We ran r2SCAN on the (201) surface of HfTi3N4 in Cmmm (remark: on (201), N next to Hf, H to N) and found that its r2SCAN final-state (FS) energy of NH3 split into neighbouring adsorbates is -0.50 eV.